Calculated properties

Mg3Al2P4 (C2/c) was studied in PBEsol, where its electron effective mass m* equals 0.33 m_0.
Within EAM (force field), Ni3Cu2Al (C2/m) (remark: doubtful: the cell is unstable against strain in DFT) is found to have a bulk modulus K of 102 GPa.
Within PBEsol+SOC, Ta2Pt9Ni (P4/mmm) is found to have an electronic density of states near the Fermi level (within about 0.4 eV) of 0.748 states/eV per atom, a largest atomic spin magnetic moment of 0.426 μB and a magnitude of the largest atomic orbital magnetic moment of 0.030 μB.
Within GW (G₀W₀@r2SCAN), a 2D sheet of GeSb₂Se₄ is found to have a computed bandgap of 0.58 eV.
Within r2SCAN, ε-Ti2N (P42/mnm) (-1.2% biaxial strain in the (110) plane) is found to have an out-of-plane strain ε⊥ for the (110) orientation of 0.637 %.
CsAgAu₂Se₂ (P-1, #2) was studied in PBEsol, where its volume equals 30.7 Å³ per atom.
Ga2Se2Te (I41md) (-0.75% biaxial strain in the (001) plane) was studied in r2SCAN+D3(BJ) (remark: doubtful), where its electron effective mass m* equals 0.40 m_0.
Within r2SCAN, Mn2V2Se3S3 (Pm) is found to have a mass per unit volume of 4.691 g cm⁻³, a mean nearest-neighbor separation of 2.428 angstrom, a lattice parameter a of 6.316 angstrom, a cell parameter along the b axis of 3.604 angstrom, a c-axis lattice parameter of 8.725 angstrom and a conventional unit cell angle β of 103.8 deg.
Sb₂SSe₂ (C2/m, #12) (pressurized to 0.5 GPa) was studied in mTASK, where its electron effective mass m* equals 0.24 m_0.
Within r2SCAN+SOC, La₄CoAg₂ (C2/m, #12) (pressurized to 6 GPa) is found to have an electronic density of states near the Fermi level (within about 0.2 eV) of 0.867 states/eV per atom.
RuPdGe₂Si₂ (R-3m, #166) was studied in MACE-MPA-0 (machine-learned potential), where its formation energy per atom equals -0.17 eV atom⁻¹.
Ga₃Al₃P₄N₂ (P3m1, #156) was studied in HSE06, where its formation energy per atom equals -0.49 eV atom⁻¹.